diffusion of Bi along the coincidence interface between Rh(111) and Ti-terminated TiN(111), matched at 16:13 surface cells, rotated by 13.9°, TiN strained by -0.4% and -0.4% by RPBE (remark: the same calculation in r2SCAN missed its lab check; an idealized interface) => relative energy of substitutional Bi, referenced to the most stable Bi state there 0.00 eV, ΔE(Bi_Rh–V_Rh) vs. the lowest-energy Bi configuration there 0.94 eV